formula & symmetry & functional & remark & E − E(Pmn21 ordering) [meV atom⁻¹] \\
\hline
InGaAs2 & Fdd2 & MACE-MPA-0 (machine-learned potential) & - & -4.958 \\
YTaO4 (yttrium orthotantalate) & Pmma & PBE & doubtful: it includes the strain energy of another functional's geometry & 156.9 \\